First-principles data

Formula	Case	Method	Remark	Reactive adsorption energy from the gas (negative if exothermic) [eV]
SiMe2Cl2 adsorbed on bare Si(100), with buckled dimers (p(2×2))	coverage 0.85 per nm², reacted: split into SiC2H6Cl (on Si) and Cl (on Si), 1 Si-Cl bond opened	ωB97M-V//r2SCAN+rVV10	the same calculation in r2SCAN+rVV10 missed its lab check; other products may be lower	-2.58
TaCl5 adsorbed on Ir(111), with a quarter layer of O in fcc hollows (2×2)	coverage 0.98 per nm², reacted: split into TaCl4 (on Ir and O) and Cl (on Ir), 1 Ta-Cl bond opened	rev-vdW-DF2	not checked against measurements; other products may be lower	-3.04
NF$_{3}$/a-Si$_{3}$N$_{4}$ (4.3 NH$_{2}$ nm⁻², 4.3 NH nm⁻²)	coverage 0.86 per nm², reacted: split into N2 (with N from the surface, unbound), 2 × F (on Si) and HF (with H from the surface, unbound), 3 F-N bonds opened	HSE06-D3//r2SCAN+rVV10	not checked against measurements; one small patch, and a learned potential made the glass; the surface is metastable, as it has a lower form; other products may be lower	-8.37
WF$_{6}$ adsorbate on a bare β-Ga$_{2}$O$_{3}$(010) slab	coverage 0.73 per nm², reacted: split into WF5 (on Ga and O) and F (on Ga), 1 W-F bond opened	RPBE-D3//r2SCAN+rVV10	not checked against measurements; the surface is metastable, as it has a lower form; other products may be lower	-2.46
H$_{2}$S adsorbed on bare bixbyite-structured In$_{2}$O$_{3}$(111)	coverage 0.56 per nm², reacted: split into SH (on In) and H (on O), 1 S-H bond opened	ωB97M-V//r2SCAN+rVV10	not checked against measurements; other products may be lower	-2.38
SiHMe3 adsorbed on bare monoclinic ZrO2(-111)	coverage 0.75 per nm², reacted: split into SiC3H9 (on O) and H (on Zr), 1 Si-H bond opened	HSE06-D3//r2SCAN+rVV10	not checked against measurements; other products may be lower	-1.58
SiH2(NEt2)2 adsorbed on bare CoSi2(111), ending in a Si-Co-Si trilayer	coverage 0.91 per nm², reacted: split into SiC8H21N2 (on Co and Si) and H (on Co), 1 Si-H bond opened	vdW-DF2	not checked against measurements; other products may be lower	-0.79
OH on am-SiO$_{2}$ with a surface Si-CH$_{3}$ concentration of 4.1×10¹⁴ cm⁻²	coverage 0.69 per nm², reacted: its O on 1 Si, CH3 came loose from the slab, and in the surface 1 Si-C bond opened	r2SCAN+rVV10	not checked against measurements; one small patch, and a learned potential made the glass; other products may be lower	-2.52
PH$_{3}$ adsorbate on a bare β-Mo$_{2}$N(001) slab	coverage 0.69 per nm², reacted: split into PH (on Mo) and 2 × H (on Mo), 2 P-H bonds opened	rev-vdW-DF2	the same calculation in r2SCAN+rVV10 missed its lab check; the surface is metastable, as it has a lower form; other products may be lower	-3.20
HF on the hydroxylated (001) facet of monoclinic-phase HfO$_{2}$ bearing 7.6 bridging OH nm⁻²	coverage 0.95 per nm², reacted: split into F (on Hf) and H (on O), 1 F-H bond opened	rev-vdW-DF2//r2SCAN+rVV10	not checked against measurements; other products may be lower	-1.42
AlMe3 adsorbed on InP(100)-(2×2), ending in P dimers with one H each	coverage 0.72 per nm², reacted: split into AlC2H6 (on P) and CH3 (on P), 1 Al-C bond opened	rev-vdW-DF2//r2SCAN+rVV10	not checked against measurements; counts from the monomer, though the vapour can be largely dimers; other products may be lower	-1.91
AlMe3 adsorbed on bare tetragonal SrTiO3(001), TiO2-ended	coverage 0.83 per nm², reacted: split into AlCH3 (on O and Sr) and 2 × CH3 (on Ti), 2 Al-C bonds opened	rev-vdW-DF2//r2SCAN+rVV10	not checked against measurements; the real surface's reconstruction is left out; counts from the monomer, though the vapour can be largely dimers; other products may be lower	-2.85
CO on GaN(0001) with 75% of top Ga sites capped by OH and 25% by H$_{2}$O	coverage 0.95 per nm², reacted: CHO2 (with OH from the surface, on Ga)	HSE06-D3//r2SCAN+rVV10	not checked against measurements; the slab has an unscreened polarization field; the surface is metastable, as it has a lower form; other products may be lower	-1.06
HBr on Ru(0001) precovered with 0.25 ML O in hcp sites, (2×2) cell	coverage 0.99 per nm², reacted: split into Br (on Ru) and H (on Ru), 1 Br-H bond opened	rev-vdW-DF2	not checked against measurements; other products may be lower	-1.83
Fe(CO)5 adsorbed on bare Cu(111)	coverage 1.14 per nm², reacted: split into FeC4O4 (on Cu) and CO (on Cu), 1 Fe-C bond opened	rev-vdW-DF2	the same calculation in r2SCAN+rVV10 missed its lab check; other products may be lower	-1.31
COS adsorption complex on clean Co(0001)	coverage 1.19 per nm², reacted: split into CO (on Co) and S (on Co), 1 S-C bond opened	r2SCAN+rVV10	this method missed its lab check; other products may be lower	-3.34
HfCl$_{4}$ on a GaAs(110) slab terminated by one OH per top Ga atom and one H per top As atom	coverage 0.74 per nm², reacted: split into HfCl3 (on O) and Cl (on Ga), 1 Hf-Cl bond opened	r2SCAN+rVV10	not checked against measurements; the surface is metastable, as it has a lower form; other products may be lower	-2.14
Hf(NMe2)4 adsorbed on bare θ-TaN(0001), ending in Ta	coverage 1.12 per nm², reacted: split into HfC8H22N4 (on Ta) and 2 × H (on Ta), 3 C-H bonds opened and 1 Hf-H bond formed	r2SCAN+rVV10	this method missed its lab check; the surface is metastable, as it has a lower form; other products may be lower	-9.26
Ta(NMe2)5 adsorbed on bare Ge(100), with buckled dimers (p(2×2))	coverage 0.78 per nm², reacted: split into TaC8H24N4 (on Ge) and C2H6N (on Ge), 1 Ta-N bond opened	HSE06-D3//r2SCAN+rVV10	the same calculation in r2SCAN+rVV10 missed its lab check; other products may be lower	-2.38
AlCl₃/fluorinated w-ZnO(101̄0) (11.9 F nm⁻²)	coverage 0.75 per nm², reacted: split into AlCl2 (on F and O) and Cl (on Zn), 1 Al-Cl bond opened	RPBE-D3//r2SCAN+rVV10	not checked against measurements; counts from the monomer, though the vapour can be largely dimers; the surface is metastable, as it has a lower form; other products may be lower	-1.92
adsorption system of Si$_{2}$Cl$_{6}$ on hydroxylated Y$_{2}$O$_{3}$(111) (bixbyite), 3.1 bridging OH nm^-2	coverage 0.52 per nm², reacted: split into Si2Cl5 (on O and Y) and Cl (on Y), 1 Si-Cl bond opened	RPBE-D3//r2SCAN+rVV10	not checked against measurements; other products may be lower	-4.16
EtSH adsorbed on bare NiSi(010), in the setting Pnma, whose b is the shortest axis	coverage 0.89 per nm², reacted: split into C2H5S (on Si) and H (on Si), 1 S-H bond opened	rev-vdW-DF2	not checked against measurements; the thin slab distorts; the surface is metastable, as it has a lower form; other products may be lower	-2.15
BCl$_{3}$ adsorption complex on clean Rh(111)	coverage 1.01 per nm², reacted: split into BCl2 (on Rh) and Cl (on Rh), 1 B-Cl bond opened	r2SCAN+rVV10	this method missed its lab check; other products may be lower	-2.60
ZnEt2 adsorbed on bare amorphous InGaZnO4	coverage 0.86 per nm², reacted: split into ZnC2H5 (on O) and C2H5 (on In), 1 Zn-C bond opened	r2SCAN+rVV10	not checked against measurements; one small patch, and a learned potential made the glass; other products may be lower	-2.83
H$_{2}$O on clean AlN(10$\bar{1}$0)	coverage 1.08 per nm², reacted: split into OH (on Al) and H (on N), 1 O-H bond opened	RPBE-D3//r2SCAN+rVV10	not checked against measurements	-2.86
AlEt3 adsorbed on bare Si0.5Ge0.5(100), with buckled dimers (p(2×2))	coverage 0.82 per nm², reacted: split into AlC4H10 (on Ge) and C2H5 (on Si), 1 Al-C bond opened	r2SCAN+rVV10	this method missed its lab check; one random arrangement of the alloy; counts from the monomer, though the vapour can be largely dimers; other products may be lower	-2.76
NO adsorbed on H-terminated 4H-SiC(0001), with one H on each top Si atom	coverage 1.02 per nm², reacted: NOH (with H from the surface, on Si)	RPBE-D3//r2SCAN+rVV10	not checked against measurements; other products may be lower	-1.02
Hf(OMe)4 adsorbed on TiN(111), with a full layer of O in the places of the next N	coverage 1.08 per nm², reacted: split into HfC3H9O3 (on O) and CH3O (on Ti), 1 Hf-O bond opened	vdW-DF2	not checked against measurements; an idealized termination; counts from the monomer, though the vapour can be largely dimers; other products may be lower	-2.66